beta-Si<sub>3</sub>N<sub>4</sub>, Nb<sub>Si</sub>, charge 0, spin 1/2, about Cs symmetry, nucleus: Nb with 5 N at 1.94 to 2.76 Å, part of the defect and with the most spin
functional: PBEsol on HSE06 geometries
remark: transition-metal guests' couplings missed their lab check; the orbital term is left out, and may be large
dipolar ⁹³Nb hyperfine coupling T (A∥ = A<sub>iso</sub> + 2T): 81.3 MHz

m-ZrO<sub>2</sub>, (Nb<sub>Zr</sub>–Si<sub>Zr</sub>) defect complex, charge 0, spin 1/2, about C1 symmetry, nucleus: Nb with 7 O at 2.00 to 2.51 Å, part of the defect and with the most spin
functional: DD-PBE0 on HSE06 geometries
remark: transition-metal guests' couplings missed their lab check; the orbital term is left out, and may be large
dipolar ⁹³Nb hyperfine coupling T (A∥ = A<sub>iso</sub> + 2T): 95.3 MHz